The (010) facet of AlIn<sub>3</sub>As<sub>4</sub> in Cm (4.2 Å thick film) was studied in DFT-LDA, where its mean distance to the closest neighbouring atom equals 2.480 Å, its z<sub>max</sub> − z<sub>min</sub> of the slab's atomic positions equals 2.911 Å and its separation of the closest pair of atoms equals 2.387 Å.
The point defect V<sub>Al</sub><sup>0</sup> (site 4 of 4) in Al<sub>9</sub>WTi<sub>2</sub> in P4/mmm (simulation box of 24 atoms) was studied in r2SCAN meta-GGA, where its average DOS within approximately ±0.4 eV of the Fermi level equals 0.551 states/eV per atom.
A neutral tellurium-on-sulfur antisite defect in Cd3SSeTe in #156 (-1.5% biaxial strain in the (0001) plane of the ordered structure, 24-atom supercell) was studied in HSE06 hybrid DFT, where its theoretical maximum gap around the Fermi energy equals 1.010 eV and its theoretical occupied-unoccupied gap equals 1.010 eV.
Within PET-MAD-S 1.6 (machine-learned potential), the (10-10) facet of C14 VBe<sub>2</sub> in P6<sub>3</sub>/mmc (7.5 Å thick film) is found to have an E<sub>surf</sub> of 2.98 J/m2.
Within HSE06@PBE, a sheet of PbSe in Cmcm (1 layer) is found to have a theoretical lowest direct bandgap of 1.705 eV. Experimentally, bulk PbSe (rocksalt, Fm-3m) has a smallest direct gap of 0.29 eV (300 K, direct).
The point defect B<sub>C</sub> in beta-silicon carbide (1 in every 27 substituted) was studied in HSE06 hybrid DFT, where its theoretical maximum gap around the Fermi energy equals 1.698 eV and its theoretical occupied-unoccupied gap equals 0.000 eV. Measurements on undoped SiC (3C, F-43m) find a band gap of 2.2 eV (bulk).
arsenic triselenide (As<sub>2</sub>Se<sub>3</sub>) in P2<sub>1</sub>/c was studied in PBE+D3(BJ), where its average interlayer spacing equals 4.848 Å.
Within DFT (PBE), the (001) surface of FeB-type TiSi in Pnma (10.0 Å film) is found to have a mean distance to the closest neighbouring atom of 2.471 Å, a z<sub>max</sub> − z<sub>min</sub> of the slab's atomic positions of 9.213 Å and a separation of the closest pair of atoms of 2.386 Å.